Co₃Al₄ (R-3m, No. 166), (0001) surface, 19.2 Å film
functional: WC
remark: doubtful: it includes the strain energy of another functional's geometry
E_surf: 1.83 J/m2

CoAg (P3m1), (11-20) surface, 8.1 Å film
functional: EAM (force field)
E_surf: 1.26 J/m2

TiRu₂Ni₃Al₄ (P4mm, No. 99), (110) surface, 8.4 Å film
functional: SevenNet-l3i5 (machine-learned potential)
E_surf: 1.80 J/m2

Y₄NbN₅ (I4, No. 79), (110) surface, 10.6 Å film
functional: LDA
remark: doubtful: it includes the strain energy of another functional's geometry
E_surf: 2.13 J/m2

BaPt₂GeBi (P2₁/m, No. 11), (100) surface, 9.5 Å film
functional: HSE12
remark: doubtful: it includes the strain energy of another functional's geometry
E_surf: 0.65 J/m2

Hf₄CoAg (P4/mmm, No. 123), (110) surface, 4.5 Å film
functional: PBEsol
E_surf: 1.91 J/m2

Mg₄Ag₅Sn (P4/mmm, No. 123), (110) surface, 7.2 Å film
functional: r2SCAN+D3(BJ)-ATM
E_surf: 0.90 J/m2

ordered K₂Mg₀.₅Cd₀.₅Sn (P-6m2, No. 187), (11-20) surface, 13.0 Å film
functional: r2SCAN+rVV10
remark: doubtful: it includes the strain energy of another functional's geometry
E_surf: 0.44 J/m2